According to PBEsol, CuPSe in #31 has a formation enthalpy of -0.04 eV atom⁻¹. According to PBEsol, GaKO2 in #194 (remark: without LO-TO splitting) has an ω_max(Γ) of 580 1/cm. According to PBEsol, WSnBaO6 in #149 has an electron effective mass of 0.64 mₑ. According to r2SCAN, InCu2Mg3 in #123 (at the lattice parameters of Mg3Pd2In) has an intrinsic resistivity at 300 K of 6.5 μΩ·cm. According to LAK, Zr3ScN in #221 has a computed bandgap of 0.00 eV. According to PBEsol, Sr2CuO3 in Immm (-1% biaxial strain in the (010) plane) has an electronic DOS in a window of about ±0.2 eV centered on the Fermi energy of 0.113 states/eV per atom, an elastic strain energy of 1.904 meV/atom and an average in-plane stress (σ_xx + σ_yy)/2 (tensile > 0) of -2.196 GPa. According to PET-OMat-S (machine-learned potential), Ga7P3As2Sb2 in #160 ([11-20]–[0001] shear strain: +3.6%) (remark: without LO-TO splitting) has an ω_max(Γ) of 347 1/cm. At the Stillinger-Weber (force field) level, Zn5Se3Te2 in #160 shows an atomic volume of 25.1 Å³ per atom. According to DD-r2SCANH+SOC, Cs2SiP2 in #72 has a computed smallest valence-to-conduction band gap at the same k-point of 2.933 eV. At the HSE06 level, Ga3AlPt4Ge4 in #215 shows a computed bandgap of 0.00 eV. According to MACE-MPA-0 (machine-learned potential), InZrY in #107 has a wavenumber of the lowest-lying optical phonon at the Brillouin zone centre (negative if imaginary) of 93.34 1/cm. At the HSE06+D3 level, GeF4 in #217 (pressure: 2 GPa) shows a wavenumber of the lowest-lying optical phonon at the Brillouin zone centre (negative if imaginary) of 166.5 1/cm. According to HSE06+D3(BJ), TiHfSe4 in #10 (+2% (100) biaxial strain) has a computed smallest valence-to-conduction band gap at the same k-point of 0.389 eV, an elastic strain energy of 8.398 meV/atom and an average in-plane stress (σ_xx + σ_yy)/2 (tensile > 0) of 2.956 GPa. At the LDA (VWN) level, Pb2SiO4 in #139 shows an electron effective mass of 0.32 mₑ. At the PBEsol level, AlCdIr2 in #123 shows a wavenumber of the lowest-lying optical phonon at the Brillouin zone centre (negative if imaginary) of 99.08 1/cm. At the mBEEF level, MoKCs2F6 in #225 shows a largest single-site spin moment (m_max) of 2.607 Bohr magnetons. At the OFR2 level, PtNiSb2 in #164 shows an electronic DOS in a window of about ±0.4 eV centered on the Fermi energy of 0.521 states/eV per atom. According to PBEsol, Ir7NiTa4 in #12 (+2% (001) biaxial strain) (remark: without LO-TO splitting) has an ω_max(Γ) of 196 1/cm. According to r2SCAN, wurtzite CdSe (remark: without LO-TO splitting) has an ω_max(Γ) of 184 1/cm. At the PBEsol level, WMoTa10 in #2 shows a ρ_calc of 16.76 g cm⁻³, a mean NN distance of 2.778 Å, a length of lattice vector a of 5.412 Å, a length of lattice vector b of 6.459 Å, a unit-cell edge length c of 7.121 Å and a mean interatomic distance between molybdenum and its 8 nearest neighbouring atoms of 2.775 Å. According to PBEsol, AuSbAs in #156 has a K_0 of 95 GPa. According to N12, Ni2FeTe4 in #12 (pressure: 2.5 GPa) has an atomic volume of 18.3 Å³ per atom. According to r2SCAN, Tl2TaSI5 in I4mm has an electron effective mass of 0.83 mₑ. According to r2SCAN+rVV10, Ni2Co5Mn in #139 has an atomic volume of 11.0 Å³ per atom.